| crystal | space group | system | theory | remark | formation energy [eV] |
|---|---|---|---|---|---|
| Si3Ge3N8 | R3 | neutral N vacancy (next to 3 Ge), 28-atom cell, from the pure elements | PBE+D3 | doubtful: it includes the strain energy of another functional's geometry | 2.13 |
| MoNiSi | No. 216 | neutral antisite molybdenum on the silicon sublattice, 24-atom cell, μi = μi(pure element) | DFT (PBEsol) | - | 1.19 |
| rutile TiO2 | - | neutral oxygen-site vacancy, biaxially strained by -1% in the (001) plane, supercell of 48 atoms, oxygen-rich | DFT (r2SCAN) | doubtful: it includes the strain energy of another functional's geometry | 5.15 |
| Ga3AlO6 | R3 | neutral O vacancy (site 2 of 2), 40-atom cell, from the pure elements | SevenNet-0 (machine-learned potential) | - | 5.36 |